Formula & Case & Functional & Remark & Result \\
\hline
a-Al$_{2}$O$_{3}$ with an OH site density of 7.2 sites/nm² & acetone adsorbed, 1.11 nm² supercell, gas pressure 10 Pa & transition-state theory on rev-vdW-DF2//r²SCAN+rVV10 & not checked against measurements; includes a surface proton's move; one patch of a glass that a learned potential made; the slab has a lower form & log₁₀ of the equilibrium fractional surface coverage of the undissociated molecule at 250 °C, reactions excluded -4.7 \\
w-ZnO:Be with Be at 8.33% of cation sites & (0001) film, biaxial strain ε = -2%, one Zn$_{44}$Be$_{4}$O$_{48}$ quasirandom cell, no domain walls & DFT (PBEsol) & not checked against measurements & e33 0.98 C/m2; e31 -0.79 C/m2; e15 -0.57 C/m2; e$_{31}$,eff of a substrate-clamped thin film -1.23 C/m2 \\